First-principles data

At the r2SCAN+rVV10 level, Ba3Te2S (No. 164) shows a field gradient Vzz (Te) of 2.68 ×10²¹ V/m², a field gradient's asymmetry (Te) of 0.00, a field gradient Vzz (S) of -1.10 ×10²¹ V/m², a field gradient's asymmetry (S) of 0.00, a quadrupole coupling size (S) of 1.84 MHz and a highest NQR line (S) of 0.920 MHz.
According to r2SCAN+rVV10, RbNaTaCl6 (P-31c) has a field gradient Vzz (Rb) of -1.87 ×10²¹ V/m², a field gradient's asymmetry (Rb) of 0.39, a quadrupole coupling size (Rb) of 6.05 MHz, a highest NQR line (Rb) of 3.10 MHz, a field gradient Vzz (Na) of 0.29 ×10²¹ V/m² and a field gradient's asymmetry (Na) of 0.21.